rev-vdW-DF2 run on ordered In0.5Ga0.5Se, sheet (remark: doubtful) finished: CBM depth below vacuum = 4.83 eV
DFT-PBEsol run on Y2Sc4InN7 (I4mm, No. 107) finished: formation energy per atom = -1.65 eV atom⁻¹
DFT-PBEsol run on rutile-type MnF2 finished: maximum site-projected spin moment = 4.416 μ_B [experiment: ordered moment 5 μB (rutile, for Mn)]
DFT (LDA) run on RuFe2Ni (P4/mmm, No. 123), at p = 10 GPa finished: computed band gap = 0.00 eV
DFT-PBE run on cubic perovskite BaTiO3, +3.38% [001]/[110] shear strain finished: ⟨d_NN⟩ = 2.168 angstrom, distance from titanium to the closest atom in its first coordination shell = 2.008 angstrom, longest Ti–neighbour distance in the first coordination sphere = 2.008 angstrom
DFT-PBE run on Na2KS3 (Amm2, No. 38), uniaxially strained by +2.25% along [100] finished: longest S–neighbour distance in the first coordination sphere = 2.154 angstrom, mean lateral strain ε_lat = -0.478 %
DFT-PBE run on In4P2AsSb (R3m, No. 160), under biaxial strain of +1.6% in the (0001) plane finished: strain energy = 4.676 meV/atom, mean in-plane stress (negative in compression) = 1.548 GPa
DFT-PBE run on CeRu4P12 (Im-3, No. 204) (remark: doubtful: the gap is so narrow that the bands may be crossed or inverted) finished: computed smallest direct gap = 0.698 eV [experiment: band gap 0.09 eV (filled skutterudite, resistivity)]